A (010) slab of ordered Rb0.5K0.5C (Pnma, orthorhombic) (film 5.7 angstroms in thickness) was studied in GGA-PBEsol, where its electron affinity equals 0.8 eV.

The (001) surface of CsC2N5 (C2/c) (9.0 Å film) was studied in HSE06 hybrid DFT, where its electron affinity equals 1.4 eV.